First-principles data

DFT (r2SCAN) run on MgHg₂Zn₂Se₅ (Imm2) finished: volume = 26.0 Å³/atom
HSE12s run on Gd3YO (Pm-3m), at 0.5 GPa (remark: without LO-TO splitting) finished: top optical phonon = 213 cm-1
DFT (r2SCAN) run on BaIn₂Ga₂ (I4/mmm), P = 4 GPa finished: volume = 24.1 Å³/atom
hybrid DFT (HSE06) run on Mn3Te4 (R-3m) (remark: doubtful: it includes the strain energy of another functional's geometry) finished: energy of formation = -0.49 eV/atom
r2SCANh run on WHfTiO₆ (P1) finished: volume = 20.0 Å³/atom
DFT-PBEsol run on CsNaMg2As2 (P4mm) finished: lowest optical phonon at the zone centre (negative if imaginary) = 60.44 cm⁻¹
DFT-PBEsol run on In2BP3 (I-4m2) finished: shear modulus (Hill average) = 40.28 GPa, Young's modulus (Hill average) = 104.5 GPa, elastic constant C11 = 141.0 GPa, elastic constant C12 = 39.89 GPa, elastic constant C13 = 65.15 GPa
DFT (r2SCAN) run on Fe₃PdC (Pm-3m) (remark: without LO-TO splitting) finished: top optical phonon = 692 cm-1
DFT-PBEsol run on In₆AlP₇ (R3m) finished: transverse speed of sound in a polycrystal = 2.738 km/s, elastic Debye temperature = 312.5 K
DFT-PBEsol run on Tl₂LiAgThO₄ (Cm) finished: volume = 18.9 Å³/atom
DSH run on ZnSiN₂ (R-3m) finished: computed band gap = 4.01 eV
hybrid DFT (HSE06) run on Pb₃PtS₇Te (R3m) finished: mean electron mass = 0.65 m_e